With HSEsol, we obtain for CrB-type YGe (remark: without LO-TO splitting) a highest optical phonon frequency at Γ of 219 1/cm.